{"formula": "Ti₂AlSn", "sg": "No. 123", "case": "neutral Al_Sn center, cell size N_atoms = 32", "xc": "LDA", "DOS near EF (about ±0.4 eV) [states/eV per atom]": 0.817}
{"formula": "RuRh₄", "sg": "No. 12", "xc": "r2SCAN", "DOS near EF (about ±0.4 eV) [states/eV per atom]": 1.179}